formula; system; method; ρph(300 K) in the ab plane [μΩ cm]; ρph(300 K) along c [μΩ cm]; electron-phonon coupling strength λ; electronic mean free path at T = 300 K [nm]; expt.
anti-NiAs-type NNb; 8 GPa; r2SCAN meta-GGA; 17.47; 14.08; 0.178; 16.71; "NNb (fcc, Fm-3m) at ambient pressure: resistivity = 78 μΩ cm; NNb (phase not stated) at ambient pressure: electron–phonon coupling constant = 0.95 (femtosecond pump-probe reflectivity)"